Calculations on B substituting for Si at the Si core of a 30° Shockley partial in silicon carbide (F4̄3m) (Burgers vector 1/6⟨112⟩, line along ⟨110⟩, glide plane (111), core structure: glide set, with its core atoms paired along the line, one defect per 12.3 Å of line) with dielectric-dependent r2SCAN hybrid on r2SCAN geometries (remark: the same calculation in r2SCAN missed its lab check in Si) yield a binding energy to the dislocation (positive if they attract, Fermi level at mid-gap, charge +1 at the core and -1 in the bulk) of 2.24 eV.

With HSE06 on r2SCAN geometries, we obtain for interstitial H at the As core of the Lomer edge dislocation in GaAs (F-43m) (Burgers vector 1/2⟨110⟩, line along ⟨110⟩, glide plane (001), core structure: 5/7 ring, one defect per 16.0 Å of line) (remark: the same calculation in r2SCAN missed its lab check in Si; may be much too strong, as the cell's other dislocations add to the shear; includes the potential of a charged line, which depends on the cell; the crystal between the cell's cores is strongly sheared) a binding energy to the dislocation (positive if they attract, Fermi level 47% of the way up the gap, charge -1 at the core and +1 in the bulk) of 0.86 eV, a binding energy to the dislocation (positive if they attract, charge +1) of 0.39 eV and a binding energy to the dislocation (positive if they attract, charge -1) of 1.41 eV.